Formula; Symmetry; Theory; Result
CaCoO3; P-1; r²SCAN+U shifted to the HSE06 gap; "principal refractive index at 589 nm (axis inclined 60° to c) 2.42; n(589 nm) at 28° from the b axis 2.48; index of refraction at 589 nm along a principal axis tilted 9° from a 2.81"
Li5ReO5; C2/m; r²SCAN shifted to the HSE06 gap; "RI at 589 nm (along a) 1.72; refractive index n for 589 nm light polarised normal to (001) 2.02; nb(589 nm) 2.90"
MgAu2F8; I-4; r²SCAN shifted to the HSE06 gap; "ordinary-ray index of refraction at a wavelength of 589 nm 1.77; refractive index at 589 nm for light polarized along c 1.56"
RbCmS4; P4/nbm; r²SCAN+rVV10 shifted to the HSE06 gap; "ordinary-ray index of refraction at a wavelength of 589 nm 2.66; refractive index at 589 nm for light polarized along c 2.24"
YAg2O4; C2/c; r²SCAN shifted to the HSE06 gap; "principal refractive index at 589 nm (axis inclined 66° to c) 1.52; index of refraction at 589 nm along a principal axis tilted 23° from a 2.58; nb(589 nm) 2.95"
C19H13N3; P-1; r²SCAN+rVV10 shifted to the HSE06 gap; "n(589 nm) at 40° from the b axis 1.68; index of refraction at 589 nm along a principal axis tilted 48° from a 1.81; index of refraction at 589 nm along a principal axis tilted 44° from a 2.58"
CaEu(OH)2I2; Cm; r²SCAN shifted to the HSE06 gap; "principal refractive index at 589 nm (axis inclined 9° to c) 1.86; nb(589 nm) 1.88; refractive index at 589 nm nearly normal to the bc plane 1.89"
orthorhombic La2Ti2O7; Cmc2_1; r²SCAN shifted to the HSE06 gap; "RI at 589 nm (along a) 2.25; nb(589 nm) 2.21; refractive index at 589 nm for light polarized along c 2.24"
K4SnAs2F14; P-1; r²SCAN shifted to the HSE06 gap; "principal refractive index at 589 nm (axis inclined 53° to c) 1.46; index of refraction at 589 nm along a principal axis tilted 30° from a 1.49; n(589 nm) at 37° from the b axis 1.52"
CsPmMnBr6; P312; r²SCAN+U+rVV10 shifted to the HSE06 gap; "ordinary-ray index of refraction at a wavelength of 589 nm 1.79; refractive index at 589 nm for light polarized along c 1.77"
C12H10Eu2O16; P-1; r²SCAN+rVV10 shifted to the HSE06 gap; "index of refraction at 589 nm along a principal axis tilted 40° from a 1.63; principal refractive index at 589 nm (axis inclined 13° to c) 1.78; n(589 nm) at 34° from the b axis 1.91"
Tl2Mg(SeO3)2; R-3m; r²SCAN shifted to the HSE06 gap with spin–orbit coupling; "ordinary-ray index of refraction at a wavelength of 589 nm 2.20; refractive index at 589 nm for light polarized along c 2.17"
Rb2NaGaAs2; Ibam; r²SCAN+rVV10 shifted to the HSE06 gap; "RI at 589 nm (along a) 3.17; nb(589 nm) 3.26; refractive index at 589 nm for light polarized along c 3.39"
K3NpSb2Se6; C2/m; r²SCAN+rVV10 shifted to the HSE06 gap; "refractive index n for 589 nm light polarised normal to (001) 2.77; nb(589 nm) 3.20; RI at 589 nm (along a) 3.20"
Zn2MnO4; P4_322; r²SCAN+U shifted to the HSE06 gap; "ordinary-ray index of refraction at a wavelength of 589 nm 2.35; refractive index at 589 nm for light polarized along c 2.33"
Na3MnV3S8; R-3m; r²SCAN shifted to the HSE06 gap; "ordinary-ray index of refraction at a wavelength of 589 nm 2.16; refractive index at 589 nm for light polarized along c 2.39"